Calculated properties

According to DFT (LDA), neutral Tl on the I site (site 1 of 2) in K2ScTlI6 [R3] (supercell of 30 atoms) has a net spin moment of the cell of 0.090 μB and a largest spin moment on one atom of 0.188 μB.

According to BEEF-vdW, neutral Te on the Ca site in Ca2TeO5 [C2/c] (32-atom supercell, elemental reference states) (remark: doubtful: it includes the strain energy of another functional's geometry) has a formation energy of 6.59 eV.

At the DFT-HSE06 level, the (010) MnCu2Zn6 surface [C2/m] (3.8 Å thick film) (remark: not the ground state) shows a density of states within about 0.2 eV of the Fermi level of 0.344 states/eV per atom and a largest spin moment on one atom of 4.304 μB.

At the MACE-MPA-0 (machine-learned potential) level, a neutral Al-on-As antisite (site 3 of 4) in In6AlP3As4 [Cm] (42-atom cell, from the pure elements) shows a formation energy of 0.66 eV.

At the DFT-PBEsol level, a neutral C interstitial in SrHgSn [Cmc21] (24-atom cell, from the pure elements) (remark: doubtful: the cells may differ in a second way, such as a distortion that only some of them made, so their differences needn't come from the stated change) shows a formation energy of 3.58 eV.

At the DFT-HSE06 level, a neutral Pb vacancy in BaPbHgO2Br2 [Cm] (28-atom cell) shows a computed widest gap near the Fermi level of 2.470 eV and a computed gap between filled and empty levels of 1.471 eV.

At the DFT-HSE06 level, Al4PAs2Sb [I-4] shows a hole mass (harmonic mean over directions) of 0.276 m_e.

At the DFT-HSE06 level, La4Te3S [R-3m] (remark: doubtful: it includes the strain energy of another functional's geometry) shows a formation energy of -1.94 eV per atom.

At the r2SCAN+D3(BJ) level, the (110) Heusler TiPd2Sn surface (4.5 Å thick film) shows a computed band gap of 0.00 eV.

According to DFT-PBEsol, Rh-site Cu in A15 Nb3Rh (1/8 substitution) has a density of states within about 0.4 eV of the Fermi level of 0.933 states/eV per atom.

When undoped ZnTiO3 (R-3) is measured, the band gap is 3.06 eV. According to DFT-HSE06, Si substituting for O in ilmenite-type ZnTiO3 [R-3] (1 in 24) (remark: doubtful: the cells may differ in a second way, such as a distortion that only some of them made, so their differences needn't come from the stated change) has a computed widest gap near the Fermi level of 2.298 eV and a computed gap between filled and empty levels of 1.832 eV.

According to DFT-r2SCAN, Sr2Pd3AgBi4 [P-4m2] has a lattice constant a of 4.813 Å and a lattice constant c of 11.30 Å.

At the DFT-r2SCAN level, neutral B on the Se site in a sheet of BSe (in the boron-rich limit, using a cell of 36 atoms) shows a formation energy of 2.52 eV.

At the DFT-r2SCAN level, Nb substituting for Sn in CaLa2SnO6 [R-3] (1 in 4) shows a net spin moment of the cell of 1 μB and a largest spin moment on one atom of 0.608 μB.

At the DFT-PBEsol level, a neutral Sm vacancy in SmCoSi3 [Fmm2] (30-atom cell, from the pure elements) shows a formation energy of 4.34 eV.

At the DFT-r2SCAN level, Bi substituting for Ti (site 1 of 2) in hexagonal BaTiO3 [P63/mmc] (1 in 6) shows a lattice constant a of 5.807 Å, a lattice constant c of 14.32 Å, a mean distance from the doped site to its 6 nearest neighbours of 2.194 Å and a change in volume per atom of 5.523 %.

According to PET-MAD-S 1.6 (machine-learned potential), neutral Pd on the Au site (12-fold site) in La2Pd2Au3 [C2/m] (28-atom supercell, elemental reference states) has a formation energy of -0.02 eV.

At the optPBE-vdW level, a neutral Ni monovacancy (next to 8 Co and 4 Ni) in Co4Ni3Ag [P2/m] (supercell of 32 atoms) shows a density of states within about 0.4 eV of the Fermi level of 1.227 states/eV per atom, a spin polarisation near the Fermi level of -71.60 %, a net spin moment of the cell of 33.36 μB and a largest spin moment on one atom of 1.742 μB.

At the optB88-vdW level, the (010) Tl2PdClBr3 surface [Amm2] (15.2 Å thick film) shows an ionization potential of 5.27 eV.

According to DFT-HSE06, the (100) TlNbOF4 surface [C2] (13.9 Å thick film) has a computed smallest direct gap of 5.104 eV.

At the DFT-r2SCAN level, neutral Bi on the Pd site (site 7 of 7) in Pd14CuBi [Amm2] (supercell of 32 atoms) shows a density of states within about 0.4 eV of the Fermi level of 1.120 states/eV per atom.

Measurements on undoped CuInS2 (chalcopyrite, I-42d) find a band gap of 1.55 eV (direct). At the rMS-RPBEl level, In-site Na in CuAu-ordered CuInS2 [P-4m2] (1/8 substitution) shows a computed widest gap near the Fermi level of 0.556 eV and a computed gap between filled and empty levels of 0.000 eV.

At the DFT-r2SCAN level, Ga-site Li in SC16 GaAs (1/32 substitution) shows a lattice constant a of 6.955 Å, a mean distance from the doped site to its 4 nearest neighbours of 2.565 Å and a change in volume per atom of -0.319 %.

At the HSE12s level, a (001) slab of Ni3GeSi2 (thickness ≈ 8 Å, indexed as {101} in the underlying tetragonal cell, Co substituted for the outermost Ni) (remark: doubtful) shows a work function of 4.23 eV.